DFT results

Cu8ZnIn3 [R3m]
functional: r2SCAN
mean Bader basin volume (Cu): 13.0 Å³
mean Bader basin volume (Zn): 13.9 Å³
mean Bader basin volume (In): 17.5 Å³

ScIrPdIn [F-43m]
functional: r2SCAN
absorption of a small sphere in water (400 to 700 nm): 20 μm²/μm³
absorption of a small sphere in water (700 to 1350 nm): 7.4 μm²/μm³

Re2K3OBr10 [I422]
functional: r2SCAN+rVV10
formation energy: -1.13 eV/atom

Np2UK2Te6 [C2/m]
functional: r2SCAN+rVV10
net magnetic moment: 0.91 μB/atom

In3Ni2Sr3 [Cmcm]
functional: r2SCAN
mean Bader charge (Sr): 1.30 e
mean Bader charge (Ni): -0.89 e
mean Bader charge (In): -0.71 e

Ga3Rh4Y2 [Cmce]
functional: r2SCAN
states at the Fermi level per eV per atom of its element (Y 4d): 0.32
states at the Fermi level per eV per atom of its element (Rh 4d): 0.29
states at the Fermi level per eV per atom of its element (Ga 4s): 0.046
states at the Fermi level per eV per atom of its element (Ga 4p): 0.24

RuIrGaSi [F-43m], 99Ru Mössbauer spectrum
functional: r2SCAN
isomer shift against Ru metal (Ru): -0.61 mm/s
quadrupole coupling (Ru): 0.00 mm/s

BiLa6Sb5 [C2/m]
functional: r2SCAN+rVV10
mean Bader charge (La): 1.59 e
mean Bader charge (Bi): -1.52 e
mean Bader charge (Sb): -1.61 e

VScLiF6 [P4_2nm]
functional: r2SCAN+U
hole mass (along c): 40 m_e

InTaS2 [P-6m2]
functional: r2SCAN
permittivity at 633 nm (ε1): 3.3
permittivity at 633 nm (ε2): 10

U2CuLiO2Se2 [P-4m2]
functional: r2SCAN
net magnetic moment: 0.00 μB/atom

MoAgNaBr6 [P-31c]
functional: r2SCAN+U+rVV10
quadrupole coupling size (Br): 209 MHz
highest NQR line (Br): 106 MHz